{"formula": "H–Si(100)(2×1) with one Si–H bond per dimer atom", "case": "surface Si atom (bonded to 3 Si, and to C of the adsorbate; level with the adsorbate-free surface's top heavy atom) beside reacted C2H4 (turned into C2H5 (with H from the slab, on Si)), adsorbed at an areal density of 0.85/nm²", "xc": "PBEsol ΔSCF on r2SCAN+rVV10 geometries", "remark": "other products may be lower", "Si 2p3/2 core-level binding energy (CLBE, from the surface's pre-adsorption vacuum level, aligned to one measured peak) [eV]": 104.16, "Si 2p3/2 chemical shift referenced to the substrate's own Si 2p3/2 line [eV]": 0.17}
{"formula": "SiO2(101) (α-cristobalite, single SiOH: 4.9 nm⁻²)", "case": "Si atom (in a molecule with no bond to the surface; bonded to O and 3 C) of intact adsorbed SiMe3(OEt), adsorbed at an areal density of 0.61/nm²", "xc": "PBEsol ΔSCF on r2SCAN+rVV10 geometries", "remark": "its lab check passed, but had no case like this", "Si 2p3/2 core-level binding energy (CLBE, from the surface's pre-adsorption vacuum level, aligned to one measured peak) [eV]": 106.35, "Si 2p3/2 chemical shift referenced to the substrate's own Si 2p3/2 line [eV]": -2.05}
{"formula": "bare TiN(100)", "case": "Si atom (in ClH2Si; bonded to 2 H and Cl, and to Ti of the surface) of reacted SiH2Cl2 (split into ClH2Si (on Ti) and Cl (on Ti)), coverage 0.86 per nm²", "xc": "PBEsol ΔSCF on r2SCAN+rVV10 geometries", "remark": "its lab check passed, but had no case like this; other products may be lower", "Si 2p3/2 core-level binding energy (CLBE, Fermi-level reference, aligned to one measured peak) [eV]": 100.16}
{"formula": "non-crystalline Si3N4 functionalized with NH2 at 4.3 groups/nm² and NH at 4.3 groups/nm²", "case": "surface Si atom (bonded to 5 N, and to F of the adsorbate; 3.0 Å below the adsorbate-free surface's top heavy atom) beside reacted NF3 (split into N2 (with N from the slab, with no bond to the surface), 2 × F (on Si) and HF (with H from the slab, with no bond to the surface)), adsorbed at an areal density of 0.86/nm²", "xc": "HSE06 ΔSCF on r2SCAN+rVV10 geometries", "remark": "its lab check passed, but had no case like this; one small patch, and a learned potential made the glass; the surface is metastable, as it has a lower form; other products may be lower", "Si 2p3/2 core-level binding energy (CLBE, from the surface's pre-adsorption vacuum level, aligned to one measured peak) [eV]": 105.75, "Si 2p3/2 chemical shift referenced to the substrate's own Si 2p3/2 line [eV]": 0.48}
{"formula": "clean NiSi(010) slab (Miller indices referred to the Pnma cell with b shortest)", "case": "surface Si atom (bonded to 4 Ni and Si, and to C of the adsorbate; level with the adsorbate-free surface's top heavy atom; one of 2 alike) beside reacted hexafluorobutadiene (split into C4F5 (on Ni and Si) and F (on Si)), adsorbed at an areal density of 0.89/nm²", "xc": "PBEsol ΔSCF on r2SCAN+rVV10 geometries", "remark": "its lab check passed, but had no case like this; the thin slab distorts; the surface is metastable, as it has a lower form; other products may be lower", "Si 2p3/2 core-level binding energy (CLBE, Fermi-level reference, aligned to one measured peak) [eV]": 99.30, "Si 2p3/2 chemical shift referenced to the substrate's own Si 2p3/2 line [eV]": -0.47}
{"formula": "CoSi2(111) without adsorbates, its outer trilayer consisting of one Co plane between two Si planes", "case": "surface Si atom (bonded to 3 Co and 3 Si, and to O of the adsorbate; 0.1 Å above the adsorbate-free surface's top heavy atom; one of 2 alike) beside intact adsorbed O2, adsorbed at an areal density of 0.91/nm²", "xc": "r2SCAN ΔSCF on r2SCAN+rVV10 geometries", "remark": "its lab check passed, but had no case like this; at best metastable, as a reacted form is lower; a bond of the surface opens", "Si 2p3/2 core-level binding energy (CLBE, Fermi-level reference, aligned to one measured peak) [eV]": 99.37, "Si 2p3/2 chemical shift referenced to the substrate's own Si 2p3/2 line [eV]": -0.02, "initial-state contribution to the substrate-referenced silicon 2p3/2 binding-energy shift [eV]": -0.13, "Si 2p3/2 final-state shift vs. the substrate line [eV]": 0.11}
{"formula": "bare (001) surface of C54-TiSi2", "case": "surface Si atom (bonded to Si and 4 Ti, and to Hf of the adsorbate; 0.2 Å below the adsorbate-free surface's top heavy atom; one of 2 alike) beside intact adsorbed HfCl4, adsorbed at an areal density of 0.64/nm²", "xc": "PBEsol ΔSCF on r2SCAN+rVV10 geometries", "remark": "its lab check passed, but had no case like this; the thin slab distorts; the surface is metastable, as it has a lower form; partly dissociated, with a bond stretched by over 18%", "Si 2p3/2 core-level binding energy (CLBE, Fermi-level reference, aligned to one measured peak) [eV]": 99.02, "Si 2p3/2 chemical shift referenced to the substrate's own Si 2p3/2 line [eV]": -0.14}
{"formula": "bare a-Al2O3", "case": "Si atom (in SiH3; bonded to 3 H, and to O of the surface) of reacted SiH4 (split into SiH3 (on O) and H (on Al)), adsorbed at an areal density of 0.90/nm²", "xc": "r2SCAN ΔSCF on r2SCAN+rVV10 geometries", "remark": "its lab check passed, but had no case like this; one small patch, and a learned potential made the glass; other products may be lower", "Si 2p3/2 core-level binding energy (CLBE, from the surface's pre-adsorption vacuum level, aligned to one measured peak) [eV]": 107.36}
{"formula": "H-terminated Si0.5Ge0.5(100)-(2×1) (one H per dimer atom)", "case": "surface Si atom (bonded to 3 Ge, and to Hf of the adsorbate; 0.2 Å above the adsorbate-free surface's top heavy atom) beside the adsorbed product of the step Si-H* + Hf(NEtMe)4 → Si-Hf(NEtMe)3* + HNEtMe, adsorbed at an areal density of 0.82/nm²", "xc": "HSE06 ΔSCF on r2SCAN+rVV10 geometries", "remark": "its lab check passed, but had no case like this; one random arrangement of the alloy; the product may have lower forms", "Si 2p3/2 core-level binding energy (CLBE, from the surface's pre-adsorption vacuum level, aligned to one measured peak) [eV]": 103.65, "Si 2p3/2 chemical shift referenced to the substrate's own Si 2p3/2 line [eV]": -0.35}
{"formula": "gaseous fluorotrimethylsilane (SiMe3F)", "case": "Si atom (bonded to F and 3 C), isolated gas-phase molecule", "xc": "RPBE ΔSCF on r2SCAN+rVV10 geometries", "Si 2p3/2 CEBE (vs. vacuum, calibrated to one measured line) [eV]": 106.94, "Si 2p3/2 XPS peak shift in binding energy, referenced to Si with 4 bonded H neighbours in SiH4 vapour [eV]": -0.16}
{"formula": "bare monoclinic HfO2(001)", "case": "Si atom (in C3H9Si; bonded to 3 C, and to O of the surface) of reacted SiMe3Cl (split into C3H9Si (on O) and Cl (on Hf)), coverage 0.95 per nm²", "xc": "HSE06 ΔSCF on r2SCAN+rVV10 geometries", "remark": "its lab check passed, but had no case like this; the surface is metastable, as it has a lower form; other products may be lower", "Si 2p3/2 core-level binding energy (CLBE, from the surface's pre-adsorption vacuum level, aligned to one measured peak) [eV]": 106.20}
{"formula": "Ge(100)(2×1) with 0.5 ML OH and 0.5 ML H paired on each dimer, with OH confined to one side of the row", "case": "Si atom (in C3H9Si; bonded to 3 C, and to O of the surface) of the adsorbed product of the step O-H* + SiMe3(NMe2) → O-SiMe3* + HNMe2, adsorbed at an areal density of 0.78/nm²", "xc": "HSE06 ΔSCF on r2SCAN+rVV10 geometries", "remark": "its lab check passed, but had no case like this; the product may have lower forms", "Si 2p3/2 core-level binding energy (CLBE, from the surface's pre-adsorption vacuum level, aligned to one measured peak) [eV]": 105.17}